DFT results

Hf2VCN2 (Imm2), -3% biaxial strain in the (010) plane
functional: DFT-PBEsol
remark: not the ground state; doubtful
D(E) averaged from about 0.2 eV below to about 0.2 eV above EF: 0.470 states/eV per atom
E_strained − E_unstrained: 42.75 meV/atom
⟨σ∥⟩ (tension positive): -22.76 GPa

NbWS2Te2, sheet, -0.5% biaxial strain in its plane
functional: MS2
D(E) averaged from about 0.2 eV below to about 0.2 eV above EF: 0.654 states/eV per atom

Heusler AlRu2Ta (Fm-3m), under 5 GPa
functional: WC
D(E) averaged from about 0.2 eV below to about 0.2 eV above EF: 0.034 states/eV per atom

KSrNb2O6 (P4/mmm)
functional: DFT-r2SCAN
D(E) averaged from about 0.2 eV below to about 0.2 eV above EF: 0.179 states/eV per atom

WNb (P4/mmm), at the lattice parameters of NbRu
functional: rSCAN
D(E) averaged from about 0.2 eV below to about 0.2 eV above EF: 0.523 states/eV per atom
Fermi velocity averaged over the Fermi surface: 9.271 10⁵ m/s

Ti2TaVSi4 (Pmmm), +1.5% uniaxial strain along [010]
functional: MS2
D(E) averaged from about 0.2 eV below to about 0.2 eV above EF: 0.486 states/eV per atom

SiSn (P-3m1)
functional: PW91
D(E) averaged from about 0.2 eV below to about 0.2 eV above EF: 0.290 states/eV per atom

GaGe2InTe5 (P3m1)
functional: DFT (LDA)
D(E) averaged from about 0.2 eV below to about 0.2 eV above EF: 0.360 states/eV per atom